Ba6Mg2In in Fmmm, neutral Ba vacancy (next to 9 Ba, 1 In and 3 Mg), 27-atom cell
functional: r2SCAN+SOC
density of states within about 0.4 eV of the Fermi level: 1.042 states/eV per atom

Pt7CaSb2P2 in I4/mmm, no. 139, neutral antimony vacancy, 24-atom cell
functional: r2SCAN meta-GGA
mean outward shift of the defect site's first shell of neighbours: 0.010 Å
largest shift of a host atom: 0.088 Å

Zr4GaN2S in P-6m2, Hf substituting for Zr (site 2 of 2), 1 in 16
functional: r2SCAN+SOC
density of states within about 0.4 eV of the Fermi level: 0.384 states/eV per atom

Pd5Ir in P-6m2, no. 187, silver at the palladium position (site 2 of 3), 1 in 45
functional: HSE06 hybrid DFT
remark: doubtful: it includes the strain energy of another functional's geometry
substitution energy: -0.24 eV

CoC4N2H4Cl2, free-standing 2D crystal
functional: DFT (PBEsol)
remark: doubtful
calculated gap between filled and empty levels: 0.108 eV
calculated widest gap near the Fermi level: 0.627 eV

SnCrO2 in P63/mmc, no. 194, aluminum at the chromium position, 1 in 8
functional: DFT-LDA
remark: doubtful: it includes the strain energy of another functional's geometry
substitution energy: -2.66 eV

Ir7Ti in Fm-3m, no. 225
functional: DFT-LDA
density of states within about 0.4 eV of the Fermi level: 0.775 states/eV per atom

Ga3Zn6Sr2(10-10) surface in P-62m, no. 189, 13.3 Å film
functional: HSE06 hybrid DFT
work function: 3.23 eV

Ru2CuZn9 in P4/mmm
functional: optPBE-vdW
density of states within about 0.4 eV of the Fermi level: 0.406 states/eV per atom

MgBa2SeO6(110) surface in Fm-3m, no. 225, 5.6 Å film
functional: DFT (PBEsol)
surface energy: 1.14 J/m²

MnRhTe in F-43m, (110) surface, 8.6 Å film
functional: r2SCAN meta-GGA
remark: doubtful: it includes the strain energy of another functional's geometry
surface energy: 0.92 J/m²

SnCdTlKTe4(001) surface in I222, no. 23, 12.7 Å film
functional: PET-MAD-S 1.6 (machine-learned potential)
surface energy: 0.18 J/m²

SrCa5Mg4 in P4/mmm
functional: HISS
density of states within about 0.4 eV of the Fermi level: 0.744 states/eV per atom

AlB3P2As2 in P3m1
functional: DFT (PBEsol)
bulk modulus: 114 GPa

Cu6Pt2Mn(100) surface in C2/m, no. 12, 5.3 Å film
functional: DFT-LDA
remark: not the ground state
magnetic moment: 0.48 μB per atom

Sn2O3 in R-3, sheet, 2 layers
functional: r2SCAN+rVV10
hole mass (harmonic mean over directions): 2.622 m_e

GaIn5P6(100) surface in C2, no. 5, 6.2 Å film
functional: SevenNet-0 (machine-learned potential)
surface energy: 0.54 J/m²

HfZnCu2S4 in P-42m, no. 111
functional: DFT (PBEsol)
shear modulus (Hill average): 20.42 GPa
Young's modulus (Hill average): 56.72 GPa
elastic constant C11: 107.8 GPa
elastic constant C12: 79.83 GPa
elastic constant C13: 73.18 GPa
elastic constant C33: 100.9 GPa

La5PAs4(100) surface in Immm, no. 71, 6.5 Å film
functional: PET-OMat-S (machine-learned potential)
surface energy: 1.14 J/m²

PdRhLaSbAs, thin film exposing the (100) face, about 9 Å thick (on the ordered crystal's own axes), with Cu for the outermost Rh
functional: r2SCAN meta-GGA
density of states within about 0.2 eV of the Fermi level: 0.392 states/eV per atom

SnSi4C3Ge2 in P3m1, neutral Si-on-Ge antisite (site 2 of 2), 30-atom cell, from the pure elements
functional: PET-OMAD-S (machine-learned potential)
formation energy: -0.22 eV

AgKCsSb(110) surface in Ama2, no. 40, 12.8 Å film
functional: MS-B86bl
electron affinity: 2.43 eV

Pd2SrGeP in I4mm, no. 107, lithium at the palladium position, 1 in 10
functional: rev-vdW-DF2
remark: doubtful: it includes the strain energy of another functional's geometry
substitution energy: -0.10 eV

AgPt(10-11) surface in P-3m1, no. 164, 9.3 Å film
functional: DFT (PBEsol)
surface energy: 1.70 J/m²